Within r²SCAN, TaPt2 (Cmcm) is found to have a D_calc of 19.62 g/cm³, a ΔE vs. competing phases of -64 meV atom⁻¹, a cohesive energy of 7.26 eV/atom and an electronic density of states at the Fermi level N(EF) of 0.35 per eV per atom.
CsPd2O3 (R-3m) was studied in r²SCAN, where its D_calc equals 5.81 g/cm³, its ΔE vs. competing phases equals -43 meV atom⁻¹ and its cohesive energy equals 3.79 eV/atom.
Ag2InGaS4 (I-4) was studied in r²SCAN, where its D_calc equals 4.76 g/cm³, its ΔE vs. competing phases equals 0 meV atom⁻¹ and its cohesive energy equals 3.45 eV/atom.
Within r²SCAN, LaPd (Cmcm) is found to have a D_calc of 7.96 g/cm³, a ΔE vs. competing phases of -62 meV atom⁻¹, a cohesive energy of 4.86 eV/atom and an electronic density of states at the Fermi level N(EF) of 0.71 per eV per atom.
RhSbO4 (I41md) was studied in r²SCAN, where its D_calc equals 7.15 g/cm³, its ΔE vs. competing phases equals -43 meV atom⁻¹ and its cohesive energy equals 4.53 eV/atom.
Sr5P8 (C2/m) was studied in r2SCAN+rVV10, where its D_calc equals 3.42 g/cm³, its ΔE vs. competing phases equals 5 meV atom⁻¹ and its cohesive energy equals 4.00 eV/atom.
pyrite-type Ir3Te8 (R-3) was studied in r²SCAN, where its D_calc equals 9.66 g/cm³, its ΔE vs. competing phases equals 26 meV atom⁻¹, its cohesive energy equals 3.88 eV/atom and its electronic density of states at the Fermi level N(EF) equals 0.30 per eV per atom.
Within r2SCAN+rVV10, wurtz-stannite Cu2CdSiS4 is found to have a D_calc of 4.35 g/cm³, a ΔE vs. competing phases of -16 meV atom⁻¹ and a cohesive energy of 3.98 eV/atom. Measurements on it find a density of 4.27 g/cm³ (orthorhombic, X-ray density).
silicon ditelluride (Ibam) was studied in r2SCAN+rVV10, where its D_calc equals 4.54 g/cm³, its ΔE vs. competing phases equals 32 meV atom⁻¹ and its cohesive energy equals 3.33 eV/atom. In experiments on SiTe2 (CdI2 type, P-3m1), the density is 4.39 g/cm³ (pycnometry).
Er4Os7Ge6 (Im-3m) was studied in r²SCAN, where its D_calc equals 14.22 g/cm³, its ΔE vs. competing phases equals 15 meV atom⁻¹ and its electronic density of states at the Fermi level N(EF) equals 0.88 per eV per atom.
alpha-gadolinium molybdate was studied in r2SCAN+U, where its D_calc equals 5.63 g/cm³ and its ΔE vs. competing phases equals -20 meV atom⁻¹. As measured, Gd2Mo3O12 (phase not stated) has a density of 4.58 g/cm³ (single crystal).
YNi4Ge2 (P42/mnm) was studied in r²SCAN, where its D_calc equals 7.99 g/cm³, its ΔE vs. competing phases equals 28 meV atom⁻¹, its cohesive energy equals 4.87 eV/atom and its electronic density of states at the Fermi level N(EF) equals 0.82 per eV per atom.
Ho2S (Pnma) was studied in r²SCAN, where its D_calc equals 7.91 g/cm³ and its electronic density of states at the Fermi level N(EF) equals 0.31 per eV per atom.
Cs2Cu2Sb2Se5 (P-1) was studied in r2SCAN+rVV10, where its D_calc equals 5.16 g/cm³, its ΔE vs. competing phases equals 6 meV atom⁻¹ and its cohesive energy equals 3.29 eV/atom.
Within r²SCAN, Ta4FeGa (P4/mcc) is found to have a D_calc of 14.35 g/cm³, a ΔE vs. competing phases of 25 meV atom⁻¹, a cohesive energy of 6.72 eV/atom and an electronic density of states at the Fermi level N(EF) of 0.63 per eV per atom.
sulphotsumoite (Bi3Te2S) was studied in vdW-DF-cx, where its D_calc equals 8.06 g/cm³, its ΔE vs. competing phases equals 5 meV atom⁻¹ and its electronic density of states at the Fermi level N(EF) equals 0.04 per eV per atom. In the lab, it shows a density of 8.03 g/cm³ (sulphotsumoite, from X-ray cell).